formula  system  theory  remark  adsorption energy before reaction (negative if bound) [eV]  reaction energy (from the separated reactants to the separated products) [eV]  reaction energy (from the separated reactants to the adsorbed products, before desorption) [eV]  desorption energy of the gaseous product [eV]
SiO2(101) (α-cristobalite, 4.9 single silanols/nm²)  reaction O-ZrCl(OH)2* + H2O → O-Zr(OH)3* + HCl (co-reactant's ligand exchange; following O-H* + ZrCl4 → O-ZrCl3* + HCl and then O-ZrCl3* + H2O → O-ZrCl2(OH)* + HCl and then O-ZrCl2(OH)* + H2O → O-ZrCl(OH)2* + HCl; the grafted Zr is bonded to one O and one OH of the surface), simulation box cross-sectional area: 1.63 nm2  r2SCAN+rVV10  not checked against measurements  -0.81  0.40  -0.01  0.41